Calculated properties

Crystal	Symmetry	Theory	Result
Ce-Pd-Al compound CePd2Al	Pnma	r2SCAN	Al quadrupolar coupling constant CQ (absolute value) 7.28 MHz; highest-frequency Al NQR line 2.18 MHz
La4SbAs2S	Imma	r2SCAN+rVV10	orbital-resolved DOS at EF for S 3p (eV⁻¹ per S atom) 0.039